Computed values

Crystal; System; Functional; Remark; Result
diamond (C); Y on a lattice site (Y(C)), charge +2, spin 3/2, about C3v symmetry, nucleus: C with 4 C at 1.51 to 1.57 Å and 1 Y at 2.39 Å, 1.51 Å from the atom with the most spin, mean of 3 alike; r2SCAN on HSE06 geometries; the ground state is unsure; spin density integrated over the atom's Voronoi cell 0.006 electrons
hydroxylated α-cristobalite SiO2(101) with 4.9 single silanols per nm²; "reaction O-SiHCl2* + O3 → O-SiCl2(OOOH)* (oxidant's insertion; following O-H* + SiHCl3 → O-SiHCl2* + HCl; the grafted Si is bonded to one O of the surface), 1.63 nm² cell"; ωB97M-V//r2SCAN+rVV10; "not checked against measurements; one determinant describes ozone poorly"; "activation energy from the adsorbed state 0.81 eV; ΔE‡ measured from the infinitely separated reactants 0.54 eV; reverse activation energy 4.33 eV; overall reaction barrier, maximum energy rise from any state to a subsequent state 0.81 eV"
gaseous P(OMe); name: methoxophosphorus; binary-encounter-Bethe (BEB) theory on G0W0 levels//ωB97X-D3(BJ); this method missed its lab check; maximum total EI cross section 8.32 Å²
one P atom on free-standing monolayer h-BN with a four-atom hole (one N and its three neighbours) whose 6 rim atoms are replaced by O; where it lands; rev-vdW-DF2 on r2SCAN+rVV10 geometries; -; total magnetic moment 3 μ_B
an O vacancy near the interface of amorphous La2O3 on amorphous HfO2; 0.5 Å into the amorphous La2O3 from interface 1, at a site bonded to 1 Hf + 3 La; HISS; "one site in one model; the glass itself may hold the carrier; the same calculation in HSE06 missed its lab check"; "(0/-1) charge transition level above the a-La2O3 VBM 4.88 eV; (-1/-2) charge transition level above the a-La2O3 VBM 5.16 eV"
a-In–Ga–Zn–O with cation ratio In:Ga:Zn = 1:3:6; "O atom (of a hydroxyl; neighbours Ga at 1.88 Å (which has 4 O), Zn at 2.03 Å (4 O); H at 0.985 Å; 0.99 Å from the defect) at interstitial H (charge -1; as a hydroxyl; nearest metals Zn at 2.2 Å, Zn at 2.4 Å, Ga at 2.4 Å, Zn at 2.7 Å and Zn at 2.8 Å)"; r2SCAN meta-GGA; "not checked against measurements; a learned potential made the glass; metals trap two of the electrons, and in HSE06 such forms are almost never as stable as charge +1; includes a lasting rearrangement of the glass; without the cell's charged background, about 0.2 eV higher per unit of positive charge; with the core hole its sign may differ"; "O 1s BE shift (initial state only) vs. mean O BE of the defect-free film 1.16 eV; initial-state O 1s core-level binding energy shift relative to the same atom in the defect-free structure 1.25 eV"
bare Ti(0001) slab; "surface Ti atom (bonded to 2 H and 9 Ti, and to 2 C of the adsorbate; 0.5 Å above the adsorbate-free surface's top heavy atom) beside reacted SiMe3(NHSiMe3) (split into C6H12NSi2 (on Ti) and 7 × H (on Ti)), coverage 0.84 per nm²"; r2SCAN on r2SCAN+rVV10 geometries; other products may be lower; "net Bader charge of the titanium atom in the ground state 1.22 e; Bader charge on core-ionised Ti, counting the hole's positive charge 0.67 e"
loss of one N(CH3)2 ligand from adsorbed Ti(N(CH3)2)4 to give adsorbed Ti(N(CH3)2)3 and adsorbed N(CH3)2 on Si-terminated TiSi2(111) in the C54 structure, carrying 5.5 I per nm²; 1.82 nm² cell; optB88-vdW//rev-vdW-DF2; "the same calculation in rev-vdW-DF2 missed its lab check on clean surfaces' barriers; the barrier may be too high, as the path starts above the reactants' lowest state; the layer rearranges into a higher form than its reference, and a lower one may exist; any barrier to entering the layer is left out"; E_TS − E(gas-phase reactant) -0.65 eV